First-principles data

With RPBE ΔSCF on r2SCAN+rVV10 geometries, we obtain for a surface Ni atom (bonded to 5 Si, and to Cl of the adsorbate; level with the adsorbate-free surface's top heavy atom) beside intact adsorbed MoCl5 on bare (010) surface of NiSi (space group Pnma, b < a and b < c) (adsorbed at an areal density of 0.89/nm²) (remark: its lab check passed, but had no case like this; the thin slab distorts; the surface is metastable, as it has a lower form; partly dissociated, with a bond stretched by over 18%; its calibration, in a metal, may not carry over; at best metastable, as a reacted form is lower) a Ni 2p3/2 binding energy (referenced to the Fermi level, calibrated to one measured line) of 852.60 eV. With optB88-vdW//rev-vdW-DF2, we obtain for AlH(CH$_{3}$)F adspecies on the Al termination of RuAl(100) (remark: the same calculation in rev-vdW-DF2 missed its lab check on binding energies) a Gibbs free energy change on adsorption (harmonic) at 200 °C and 10 Pa of -0.96 eV, a Gibbs free energy change on adsorption (harmonic) at 300 °C and 10 Pa of -0.67 eV and a Gibbs free energy change on adsorption (harmonic) at 400 °C and 10 Pa of -0.39 eV. With LDA, we obtain for m-phase HfO$_{2}$ (P21/c) containing lutetium at 3.12% and niobium at 3.12% of all cations (zero pressure, one Hf$_{30}$LuNbO$_{64}$ SQS) (remark: not checked against measurements) a ⟨ε$_{∞}$⟩ of 5.04. Calculations on ZrO$_{2}$ (Pca2₁) doped with Ti at 6.25% of the cation sublattice (film orientation (111), +2% biaxial strain, Zr$_{30}$Ti$_{2}$O$_{64}$ simulation cell, one quasi-random structure) with r2SCAN (remark: not checked against measurements) yield a ⟨ε^S⟩, static relative permittivity of 31.7, an out-of-plane static dielectric constant at fixed strain of 31.5, a ⟨ε$_{∞}$⟩ of 5.09, an ε$_{a}$ at fixed strain (static, long axis) of 23.0, a static relative permittivity ε$_{r}$ along the b axis at constant strain of 34.6 and a static dielectric constant along the polar c axis at fixed strain of 37.5. With r2SCAN+rVV10, we obtain for the reaction Si-F + HCl → Si-Cl + HF of one molecule with one Si-F bond in fluorosilicate glass (SiOF) with 7% F (modelled as Si36F8O68) (at one 1.58 Å bond picked for a low product, with the attacked Si bonded to 1 F and 3 O, and the leaving F to 1 Si, at the transition state) (remark: the glass is a bond-switching model) a ν$_{imag}$ (rest of the glass frozen) of 378 cm^-1, a Si–F distance for the scissile bond (attacked to departing atom) of 1.85 Å, a d(Si–Cl) between the attacked atom and the Cl from the molecule of 2.39 Å, a distance between the Cl of the molecule and the transferred H of 1.52 Å and a distance d(F–H) between the leaving and transferred atoms of 1.16 Å. Calculations on atomic H adsorbed on Ru(0001) precovered with 1.3 dmbd per nm² (1.59 nm² cell, dmbd: 2,3-dimethylbutadiene) with optB88-vdW//rev-vdW-DF2 (remark: the same calculation in rev-vdW-DF2 missed its lab check on clean surfaces; the clean surface's cell may differ in width) yield an E$_{ads}$ − E$_{ads}$(clean surface), positive if weaker of 0.09 eV. Calculations on Heusler LiAg2In (space group Fm-3m) (r2SCAN structure) with r2SCAN + SOC yield an average carrier speed at the Fermi level of 13.4 ×10⁵ m/s. Calculations on the gas-phase reaction Ru(PhEt)(tBu-dad) → Ru(PhEt) + tBu-dad (PhEt: ethylbenzene, tBu-dad: 1,4-di-tert-butyl-1,4-diazabutadiene) with PBE0-D3(BJ) (remark: not checked against measurements; the functionals disagree widely) yield a bond dissociation enthalpy at 298 K of 333.3 kJ mol⁻¹ and a reaction entropy at 298 K and 1 bar of 243 J/(mol K). Calculations on the gas-phase dissociative electron attachment e⁻ + HfCp2(OMe) → HfCp2 + OCH3⁻ with B2GP-PLYP-D3(BJ)//ωB97X-D3(BJ) (remark: not checked against measurements; a ground state's spin is unsure) yield a thermodynamic threshold (T = 0 K) of 3.65 eV. Calculations on an O atom (bonded to 1 In and 2 Ga; to 2 In and 2 Ga without the defect; 2.13 Å from the defect) at an O vacancy (charge +2; the missing O was bonded to 2 In and 1 Ga; nearest metals In at 2.2 Å, Ga at 2.3 Å, In at 2.6 Å, In at 3.0 Å and Ga at 3.4 Å) in amorphous In-Ga-Zn-O (In:Ga:Zn = 3:2:1) with r2SCAN (remark: not checked against measurements; a learned potential made the glass; without the cell's charged background, about 0.2 eV higher per unit of positive charge; with the core hole its sign may differ) yield an initial-state contribution to the O 1s binding energy shift from the average over O atoms in the defect-free film of 0.58 eV and an initial-state O 1s core-level binding energy shift relative to the same atom in the defect-free structure of 0.15 eV. With ωB97M-V//r2SCAN+rVV10, we obtain for the etch step *GaCl + *N + HF(g) + HF(g) → *GaCl-F + *N-H + HF(g) (HF splitting its H-F bond over GaCl and N, with a second HF as the proton's relay) on GaN(0001), with three Cl for every four top Ga atoms (initial d(N–Ga) = 1.93, 1.94, 1.95, 1.98 Å at one N site, 1.05 nm² supercell) (remark: not checked against measurements; other bonds change too; the polar slab has an unscreened field; the product isn't quite the equation's) a ΔE (separated reactants → separated products) of 0.70 eV and a ΔE from separated reactants to adsorbed products, prior to desorption of 0.64 eV. With LAK on r2SCAN geometries, we obtain for an O atom (bonded to 2 Ga and 1 Zn; to 1 In, 2 Ga and 1 Zn without the defect; 3.00 Å from the defect) at interstitial H (charge +1; as a hydroxyl; nearest metals Ga at 2.5 Å, In at 2.6 Å, In at 2.7 Å, In at 2.9 Å and Ga at 2.9 Å) in InGaZnO$_{4}$ in the amorphous phase (remark: such values missed their lab check; a learned potential made the glass; includes a lasting rearrangement of the glass) a ¹⁷O quadrupolar coupling constant C_Q of 4.21 MHz. With scalar-relativistic ωB97M-V, we obtain for a two-atom system of uncharged C and Si in free space (lowest state found, referenced to the free atoms) (remark: not checked against measurements) an E$_{int}$ at R = 1.3 Å of 0.643 eV, an E$_{int}$ at R = 1.4 Å of -1.859 eV and an E$_{int}$ at R = 1.5 Å of -3.425 eV. With HSE06, we obtain for P on Ga's site in zinc-blende GaAs (space group F-43m) (charge +1, spin 1/2, about C3v symmetry, nucleus: As with 4 Ga at 2.45 Å, 7.99 Å from the atom with the most spin, mean of 6 alike) an atomic spin population (Voronoi partitioning) of 0.003 electrons and a l = 0 projected spin population in the atom's PAW sphere of 0.001 electrons. Calculations on the gas-phase dissociative ionization e⁻ + Si(OH)3(OMe) → Si(OH)3 + OCH3⁺ (rearranged) + 2 e⁻ with ωB97M-V//ωB97X-D3(BJ) (remark: not checked against measurements) yield a thermodynamic threshold (T = 0 K) of 12.50 eV. Calculations on the gas-phase reaction CH3 → CH2 + H with a collision-limit estimate on ωB97M(2)//PBE0-D3(BJ) (remark: not checked against measurements) yield a log10 of the upper limit to the high-pressure-limit rate constant (s⁻¹) at 200 °C of -34.0, a log10 of the upper limit to the high-pressure-limit rate constant (s⁻¹) at 300 °C of -25.1 and a log10 of the upper limit to the high-pressure-limit rate constant (s⁻¹) at 400 °C of -18.9.